Simulation summary

Cd2Zn6S5Se3 (P3m1, no. 156), (11-20) biaxial strain, ε = +0.5%
functional: PBEsol
lattice constant a: 3.937 Å
lattice constant c: 26.14 Å
density: 4.824 g/cm³
mean distance to the nearest neighbour: 2.382 Å
shortest distance from Se to its first shell of neighbours: 2.430 Å
longest distance from Se to its first shell of neighbours: 2.614 Å

ordered Hf0.75Ti0.25C (Pmmm, no. 47), (001) biaxial strain, ε = +1%
functional: PBEsol
lattice constant a: 3.242 Å
lattice constant b: 4.587 Å
lattice constant c: 6.381 Å
density: 11.05 g/cm³
mean distance to the nearest neighbour: 2.259 Å
shortest distance from C to its first shell of neighbours: 2.237 Å